Simulation summary

crystal; space group; case; functional; density of states within about 0.4 eV of the Fermi level [states/eV per atom]
Ti4C3N; R-3m; neutral N-on-C antisite (site 1 of 2), 32-atom cell; DFT-PBE; 0.252
RuNbO4; Cmmm; -; DFT-PBE; 0.675
HfNb3N4; Pm-3m; -; RPBE; 0.498
Ni3PtSi4; Pm; -; optB88-vdW; 0.294